Simulation summary

Compound  Symmetry  System  Functional  A_iso(¹³C) [MHz]  b(¹³C) (where A∥ = a + 2b) [MHz]  net spin within the atom's Voronoi cell [electrons]
4H-SiC  P63mc  B on Si's site next to B on Si's site, 4H polytype, charge -1, spin 1/2, on the hexagonal site of Si and the hexagonal site of Si, about C1 symmetry, nucleus: C with 1 B at 1.66 Å and 3 Si at 1.89 to 1.92 Å, 3.17 Å from the atom with the most spin  DD-PBE0 on HSE06 geometries  8.43  3.13  0.027